DFT results

crystal	space group	case	theory	remark	result
BaPt3	R-3m	-	HSEsol	doubtful	average band velocity magnitude at EF 7.989 10⁵ m/s
MgZr3	I4/mmm	-	DFT-HSE06	doubtful	average band velocity magnitude at EF 2.781 10⁵ m/s
CsCl-type iron monosilicide	-	(110) in-plane biaxial strain of -1%	TPSS	-	average band velocity magnitude at EF 1.570 10⁵ m/s; E_strained − E_unstrained 3.075 meV/atom; avg. in-plane stress (+ = tension) -4.834 GPa
Cu1 Ni1 Y2	P4/mmm	-	DFT-PBEsol	doubtful	average band velocity magnitude at EF 5.083 10⁵ m/s
L10 AuCu	-	-	DFT-HSE06	doubtful	average band velocity magnitude at EF 13.34 10⁵ m/s
Nb2MoZn	P4/mmm	-	DFT-HSE06	doubtful	average band velocity magnitude at EF 5.027 10⁵ m/s
Al1 Cu2 Ta1	Fm-3m	-	r2SCAN+SOC	-	average band velocity magnitude at EF 3.808 10⁵ m/s
beta″-MgAl3	-	-	PBEsol+SOC	doubtful	average band velocity magnitude at EF 12.78 10⁵ m/s
Al2 Pd1 Ru1	Fm-3m	same cell size and shape as Hf2RuPd	DFT-r2SCAN	doubtful	average band velocity magnitude at EF 4.289 10⁵ m/s
In1 S1 Y2	R-3m	-	DFT-HSE06	doubtful	average band velocity magnitude at EF 5.304 10⁵ m/s
Mg2PtSn	P4/mmm	-	DFT (LDA)	doubtful	average band velocity magnitude at EF 7.884 10⁵ m/s
As1 La1 Sb1	P-6m2	-	r2SCAN+D3(BJ)	doubtful	average band velocity magnitude at EF 7.027 10⁵ m/s
MgCd	P4/mmm	-	DFT-PBEsol	doubtful	average band velocity magnitude at EF 12.39 10⁵ m/s
Au3Ge	Pm-3m	-	LDA (VWN)	doubtful	average band velocity magnitude at EF 8.829 10⁵ m/s
NiAs-type chromium monotelluride	-	-	DFT-PBEsol	doubtful	average band velocity magnitude at EF 3.654 10⁵ m/s
Ba1 Se2 Te1	P4mm	(001) in-plane biaxial strain of +1%	DFT-HSE06	-	average band velocity magnitude at EF 4.365 10⁵ m/s
Zn3Al	C2/m	+2% biaxial strain in the (010) plane	r2SCAN-L	doubtful	average band velocity magnitude at EF 13.11 10⁵ m/s; E_strained − E_unstrained 5.396 meV/atom
Au1 In1 Ni2	P4/mmm	-	DFT-r2SCAN	doubtful	average band velocity magnitude at EF 3.821 10⁵ m/s
Ba3 Sr1	Cmmm	-	DFT (LDA)	doubtful	average band velocity magnitude at EF 2.947 10⁵ m/s
Hf2 Ir1 Mn1	Fm-3m	-	DFT-PBEsol	doubtful	average band velocity magnitude at EF 3.444 10⁵ m/s
Cu2PtNi	Pmmm	on the lattice of Ru2PtNi	DFT (LDA)	-	average band velocity magnitude at EF 2.517 10⁵ m/s; maximum spin magnetic moment on a single atom 0.001 Bohr magnetons
ZrAuSn2	P4/mmm	on the lattice of ZrAuGe2	DFT-PBEsol	doubtful	average band velocity magnitude at EF 5.303 10⁵ m/s
RhGa3	Pm-3m	-	DFT-r2SCAN	doubtful	average band velocity magnitude at EF 4.400 10⁵ m/s
La1 Ni2 Ti1	Amm2	-	DFT-HSE06	-	average band velocity magnitude at EF 3.526 10⁵ m/s